Task: estimate the DFT-HSE06 result for the Cl(i) defect in c-BAs (in the lowest form on its migration path) (remark: not checked against measurements).
Answer: trace of the relaxation volume tensor for q = +1, E_F at the VBM 23.6 Å³ and relaxation volume (charge state +1, electron reservoir at the CBM) 22.5 Å³

Q: What does rev-vdW-DF2 on r2SCAN+rVV10 geometries give for single Al atom on freestanding pristine monolayer ZrS2 in the 1T phase (remark: the same calculation in r2SCAN+rVV10 missed its lab check; may not be converged)?
A: The E_ads at the most favorable site, referenced to the isolated atom, positive for binding is 2.43 eV and the transition-state energy relative to the isolated atom, for passage through the sheet is 0.13 eV.

Q: What does optB88-vdW//rev-vdW-DF2 give for the reaction Ni(CH2CHCH2)2* + H* → Ni(CH2CHCH2)* + CH3CHCH2* on Si-terminated NiSi2(111) (remark: the same calculation in rev-vdW-DF2 missed its lab check; the saddle is only one stage's, and another may be higher; DFT didn't follow the whole path)?
A: The activation barrier from reactants adsorbed at infinite separation is 0.68 eV.

Q: What does rev-vdW-DF2//r2SCAN+rVV10 give for the etch step *Mg + *OH + HCl(g) → *Mg-Cl + H2O(g) (HCl turning OH into H2O; once the site has reacted with 1 HCl) on bare MgO(100) slab (1.41 nm² cell) (remark: not checked against measurements; the product is barely a minimum)?
A: The energy of the adsorbed products relative to the separated reactants is 0.33 eV and the E_des of the gaseous product is 0.25 eV.